Simulation summary

Na2CdCl4 (space group Cmmm, orthorhombic) / r²SCAN / formation energy per atom -1.80 eV/atom
BaMg4Sn2Si (space group P4/mmm, tetragonal) / PET-MAD-S 1.6 (machine-learned potential) / formation energy per atom -0.42 eV/atom
SrMgAg2Ga2 (space group P-3m1, trigonal) / GGA-PBEsol / formation energy per atom -0.33 eV/atom
LaYAl2 (space group Amm2, orthorhombic) / r²SCAN / formation energy per atom -0.44 eV/atom